Computed values

compound	case	method	remark	maximum total EI cross section [Å²]	E(σ_max) for electron-impact ionization [eV]
gaseous Ru(cod)	name: (1,5-cyclooctadiene)ruthenium	binary-encounter-Bethe (BEB) theory on Hartree-Fock orbitals with an ωB97M-V threshold	not checked against measurements; Hartree-Fock's electronic state may differ from DFT's	27.4	72